{"formula": "M'-YTaO4", "case": "nitrogen-for-oxygen substitution (3-fold site), doped with 3.12% nitrogen", "xc": "PBE", "M_tot per cell [μB]": 1, "largest local spin magnetic moment μ_spin [μB]": 0.544}